## ordered Zn0.5Mg0.5S0.25Se0.75 (space group P3m1, no. 156)
PBEsol results
conduction-band effective mass: 0.14 m₀

## ordered Cd0.2Zn0.8S0.4Se0.6 (space group R3m, no. 160), +2.4% biaxial strain in the (0001) plane
optPBE-vdW results
conduction-band effective mass: 0.11 m₀